Computed values

At the r²SCAN+rVV10 level, a surface Ni atom (bonded to 4 Si, and to C and Al of the adsorbate; 0.4 Å above the adsorbate-free surface's top heavy atom) beside intact adsorbed AlEt3 on bare NiSi(010), in the setting Pnma, whose b is the shortest axis (coverage 0.89 per nm²) (remark: the thin slab distorts; the surface is metastable, as it has a lower form; at best metastable, as a reacted form is lower) shows a shortest Ni–Si bond of 2.26 Å, a distance from Ni to its farthest bonded Si neighbor of 2.44 Å, a d(Ni–C_ads) of 2.10 Å and a d(Ni–Al_ads) of 2.45 Å.